First-principles data

At the RPBE on rescaled rev-vdW-DF2 geometries level, oxygen interstitial in the subsurface region of Ru(0001) (most favorable subsurface site in the 2.15–4.3 Å depth range for the most weakly adsorbed atom at a coverage of 15.7 O atoms per nm² (9 per supercell), the rest left on the surface) (remark: the same calculation in rev-vdW-DF2 missed its lab check on pure metals) shows a ΔE relative to on-surface O of 2.74 eV.